HSE06 run on RuI₃ (space group P3̄1m) finished: largest spin moment on one atom = 0.880 μB
AM05 run on Fe₂Co (space group I4/mmm) finished: magnetic moment = 2.30 μB per atom